Calculated properties

TaMo5Mn2Ru4 (I4mm) by HISS (remark: doubtful: it includes the strain energy of another functional's geometry) -> energy of mixing from Ta3MnRu2 and Mo3MnRu2 in the P4/mmm structure 326.8 meV/atom
Ta₂MoMnRu₂ (I4mm) by r2SCAN+rVV10 (remark: doubtful: it includes the strain energy of another functional's geometry) -> energy of mixing from Ta3MnRu2 and Mo3MnRu2 in the P4/mmm structure 55.59 meV/atom